Calculated properties

Sc3GaS (space group Pnma), (110) surface / r2SCAN / surface formation energy: 1.24 J m⁻²